{"compound": "rs-AlN with 4.17 cation% Li and 8.33 cation% Hf", "system": "stress-free, one quasi-random Al42Hf4Li2N48 cell", "method": "r2SCAN+rVV10", "average effective coordination number of N": 5.8, "mean bond length around N [angstrom]": 2.042}